DFT results

Within TASK, H_i near the Al2O3/GaN(0001) interface (5.1 Å into the amorphous Al2O3 from interface 1, the Ga face, (0001), of GaN against Al2O3, bonded to 1 O at charge +1, bonded to 1 Al at charge -1) (remark: one site in one model; one charge is only metastable; includes a wider rearrangement of the stack; the H stays a proton, with its electrons on the stack's own atoms; the same calculation in HSE06 missed its lab check) is found to have a +1/0 trap level above the GaN valence band edge of 4.65 eV.